At the DFT (r2SCAN) level, a Se_Zn center in kesterite SnZnCu₂S₄ (1 in every 4 substituted) shows an energy of substitution of 3.71 eV. At the hybrid DFT (HSE06) level, the (100) surface plane of MnZr₅Sb₂ (I4/mcm, tetragonal) (film thickness 11.0 Å) (remark: doubtful) shows a work function Φ of 3.98 eV. At the hybrid DFT (HSE06) level, the (110) surface of Ba4PbAt4 (C2/m) (9.6 Å film) shows an E_vac − E_CBM of 2.32 eV. At the DFT-PBEsol level, the (101) surface plane of PdNb (P4/mmm, tetragonal) (film thickness 6.9 Å) shows a work function Φ of 4.69 eV. At the PET-OMAD-S (machine-learned potential) level, GaInCu₂Se₂Te₂ (C2, monoclinic) shows a volume of 25.5 Å3/atom. According to DFT (r2SCAN), a sheet of Sb3AsS6 (remark: doubtful: it relaxed to a cell whose proportions differ from the given one's by over 8%) has an E_vac − E_CBM of 4.47 eV. At the DFT-PBEsol level, the (110) surface of Sc5Al3 (P4/mmm) (8.8 Å film) shows an electronic DOS in a window of about ±0.2 eV centered on the Fermi energy of 1.319 states/eV per atom. At the WC level, a Nb_Ta center in Ta₂CuO₆ (Imm2, orthorhombic) (1 in every 8 substituted) shows a net μ_spin per cell of 1.901 Bohr magnetons and a largest atomic spin magnetic moment of 0.503 Bohr magnetons. According to HSEsol, an Au_Fe center in FeB (Cmcm, orthorhombic) (1 in every 12 substituted) has an electronic DOS in a window of about ±0.4 eV centered on the Fermi energy of 0.233 states/eV per atom, a spin polarization ratio near the Fermi energy of -18.61 %, a net μ_spin per cell of 30.91 Bohr magnetons and a largest atomic spin magnetic moment of 3.058 Bohr magnetons. At the r²SCAN+D3(BJ) level, SnAg₄Sb (P4/mmm, tetragonal) shows a ΔHf of 0.10 eV/atom. At the SCAN+rVV10 level, a neutral H interstitial in La2CuZn4Ga3 (P-4m2) (30-atom cell) shows an electronic DOS in a window of about ±0.4 eV centered on the Fermi energy of 0.369 states/eV per atom. According to optB88-vdW, ZnPd₂Ca₂ (C2/m, monoclinic) has an electronic DOS in a window of about ±0.4 eV centered on the Fermi energy of 0.397 states/eV per atom. At the r²SCAN+rVV10 level, Co₄TiZr₃Ge₄ (Cm, monoclinic) shows an electronic DOS in a window of about ±0.4 eV centered on the Fermi energy of 0.741 states/eV per atom and an energy of mixing ΔE_mix (reference states: TiCoGe and ZrCoGe, both in space group P63mc) of 3.869 meV per atom. At the DFT-PBEsol level, BiLa₁₄Mg (P4/mmm, tetragonal) shows an electronic DOS in a window of about ±0.4 eV centered on the Fermi energy of 1.358 states/eV per atom. According to MS0, MgGe2I6 (C2/m) has a directional harmonic mean hole mass ⟨1/mh*⟩⁻¹ of 0.921 m_0. According to optB86b-vdW, AlCoGe (P4/nmm, tetragonal) has a net spin moment of 0.15 μB per atom.